Calculated properties

compound  space group  system  theory  remark  engineering shear strain at the peak stress [%]
Mo3Si  Pm-3n  Cr3Si-type structure, in shear on (001) along [010], other stresses relaxed  RPBE  not checked against measurements; in r2SCAN an instability sets in before the peak  35
Zr  P63/mmc  in shear on (0001) along [2-1-10], other stresses relaxed  PBEsol  not checked against measurements  15.2
barium fluoride  Fm-3m, no. 225  fluorite-type structure, in shear on (001) along [110], other stresses relaxed  RPBE  not checked against measurements; in r2SCAN an instability sets in before the peak  24.5
InSb  F-43m  in shear on (111) along [1-10], other stresses relaxed  RPBE  not checked against measurements  30
Pd2Al3  P-3m1, no. 164  D513 structure, in shear on (11-20) along [0001], other stresses relaxed  PBEsol  not checked against measurements; the indices depend on the axes' setting, which may be turned 180° about c from the usual one  17.5
palladium  Fm-3m, no. 225  in shear on (111) along [-1-12], other stresses relaxed  r²SCAN  not checked against measurements; a lower, probably false magnetic state was set aside; in r2SCAN an instability sets in before the peak  26.2